formula; case; method; remark; IR band intensity per simulation cell (electric field along the surface normal) [km/mol]
SiO₂(101) (α-cristobalite, 4.9 single silanols/nm²); "band of the skeletal bend at O bonded to C and Hf (mixed with the skeletal bend at Hf bonded to two Cl and four O; one mode per cell) at the reacting site after the step O-HfCl3* + HCOOH → O-HfCl2(O2CH)* + HCl (earlier: HfCl4 binds at O-H and loses Cl as HCl), cell area 1.6 nm²"; r2SCAN+rVV10; "not checked against measurements; the product may have lower forms"; 0.9